Crystal & Symmetry & Theory & Remark & Near-Fermi-level density of states (DOS, window half-width ≈ 0.2 eV) [states/eV per atom] \\
\hline
Ti3Ag & Pm-3n & LAK & doubtful: the average over energy may be far from the value at the Fermi level itself, and can even change the other way & 1.176 \\